Simulation summary

Within r2SCAN+rVV10, LiBiO2 (Fdd2) is found to have a formation energy per atom of -1.49 eV atom⁻¹.
ZrIrP (P$\bar{6}$m2) was studied in r2SCAN, where its formation energy per atom equals -1.15 eV atom⁻¹.
Within r2SCAN, Hf$_{6}$Ti$_{7}$B$_{16}$ (Imm2) is found to have a formation energy per atom of -0.91 eV atom⁻¹.
Ba2NiOsO6 (Fm-3m) was studied in r2SCAN+U, where its formation energy per atom equals -2.15 eV atom⁻¹.
Within r2SCAN, Ti$_{6}$Al$_{2}$CO (Fm$\bar{3}$m) is found to have a formation energy per atom of -0.98 eV atom⁻¹.
AgNi(SeO$_{3}$)$_{2}$ (P2$_{1}$/c) was studied in r2SCAN, where its formation energy per atom equals -0.78 eV atom⁻¹.
Within r2SCAN+rVV10, CsCaZnCl5 (C2/c) is found to have a formation energy per atom of -2.18 eV atom⁻¹.
Ba$_{2}$(BO$_{3}$)(NO$_{3}$) (Pmmn) was studied in r2SCAN, where its formation energy per atom equals -2.15 eV atom⁻¹.
KRh$_{3}$Pb$_{2}$ (P6/mmm) was studied in r2SCAN, where its formation energy per atom equals 0.01 eV atom⁻¹.
Within r2SCAN, CaCu5-type EuCu$_{5}$ is found to have a formation energy per atom of -0.11 eV atom⁻¹.
YAcNi$_{2}$O$_{5}$ (P4/mmm) was studied in r2SCAN+U+rVV10, where its formation energy per atom equals -2.59 eV atom⁻¹.
Within HSE06, Y$_{2}$Mg$_{7}$S$_{10}$ (Cm) is found to have a formation energy per atom of -1.76 eV atom⁻¹.